Calculated properties

Q: What does r²SCAN give for the Y-Zn-Ga compound Y3Zn8Ga3 (Immm)?
A: The interband ε2 (3 eV) is 14 and the interband ε2 (5 eV) is 7.5.

Q: What does r²SCAN give for the Mg-Pt-Bi compound Mg5Pt2Bi2 (Cmce)?
A: The interband ε2 (3 eV) is 9.0 and the interband ε2 (5 eV) is 4.3.

Q: What does r²SCAN give for the Sr-Al compound Sr3Al4 (Cmcm)?
A: The interband ε2 (3 eV) is 8.1 and the interband ε2 (5 eV) is 3.5.

Task: estimate the r²SCAN result for the Y-Mg-Pd compound YMg5Pd2 (Immm).
Answer: interband ε2 (0.5 eV) 109, interband ε2 (0.75 eV) 59, interband ε2 (1 eV) 35, interband ε2 (1.25 eV) 23, interband ε2 (1.5 eV) 16 and interband ε2 (2 eV) 9.0

Q: What does r²SCAN give for LaBe13 (Fm-3c)?
A: The interband ε2 (0.5 eV) is 48, the interband ε2 (0.75 eV) is 21, the interband ε2 (1 eV) is 20, the interband ε2 (1.25 eV) is 15, the interband ε2 (1.5 eV) is 15 and the interband ε2 (2 eV) is 17.

Task: estimate the r²SCAN result for BaRh4B4 (P42/n).
Answer: interband ε2 (3 eV) 14 and interband ε2 (5 eV) 8.1

Task: estimate the r²SCAN result for Cu6Zn3Ga2 (C2/m).
Answer: interband ε2 (0.5 eV) 76, interband ε2 (0.75 eV) 78, interband ε2 (1 eV) 63, interband ε2 (1.25 eV) 39, interband ε2 (1.5 eV) 25 and interband ε2 (2 eV) 19

Task: estimate the r²SCAN result for the Ir-Mo-Ga compound Ir2MoGa (P4/mmm).
Answer: interband ε2 (3 eV) 20 and interband ε2 (5 eV) 11

Task: estimate the r2SCAN+rVV10 result for Sn6SbAs2Te3 (C2/m).
Answer: interband ε2 (0.5 eV) 54, interband ε2 (0.75 eV) 12, interband ε2 (1 eV) 9.8, interband ε2 (1.25 eV) 32, interband ε2 (1.5 eV) 68 and interband ε2 (2 eV) 33

Q: What does r²SCAN give for ScCoBC (P4/nmm)?
A: The interband ε2 (3 eV) is 12 and the interband ε2 (5 eV) is 7.3.

Q: What does r²SCAN give for Pd8As2Te (C2/m)?
A: The interband ε2 (0.5 eV) is 80, the interband ε2 (0.75 eV) is 57, the interband ε2 (1 eV) is 40, the interband ε2 (1.25 eV) is 30, the interband ε2 (1.5 eV) is 24 and the interband ε2 (2 eV) is 14.

Q: What does r²SCAN give for Y6TeSe2S3 (C2/m)?
A: The interband ε2 (3 eV) is 2.8 and the interband ε2 (5 eV) is 6.5.

Q: What does r²SCAN give for cerium platinum boride (CePt2B) (P6222)?
A: The interband ε2 (0.5 eV) is 51, the interband ε2 (0.75 eV) is 36, the interband ε2 (1 eV) is 37, the interband ε2 (1.25 eV) is 32, the interband ε2 (1.5 eV) is 25 and the interband ε2 (2 eV) is 16.

Task: estimate the r2SCAN+rVV10 result for SrCaBi2 (P4/mmm).
Answer: interband ε2 (0.5 eV) 5.4, interband ε2 (0.75 eV) 1.6, interband ε2 (1 eV) 1.0, interband ε2 (1.25 eV) 0.94, interband ε2 (1.5 eV) 2.7 and interband ε2 (2 eV) 4.0

Task: estimate the r²SCAN result for the Hf-Nb-Rh compound Hf5NbRh4 (P4/mmm).
Answer: interband ε2 (0.5 eV) 78, interband ε2 (0.75 eV) 52, interband ε2 (1 eV) 38, interband ε2 (1.25 eV) 28, interband ε2 (1.5 eV) 22 and interband ε2 (2 eV) 13

Q: What does r²SCAN give for magnesium rhodium antimonide (MgRh2Sb) (Fm-3m)?
A: The interband ε2 (3 eV) is 13 and the interband ε2 (5 eV) is 8.9.